First-principles data

Compound & Space group & Case & Method & Formation energy [eV/atom] \\
\hline
MgRuP2 & R3m & - & vdW-DF & -0.17 \\
MgHgSe2 & P3m1, no. 156 & P3m1-ordered, unlike-pair fraction 25% & PBEsol & -0.70 \\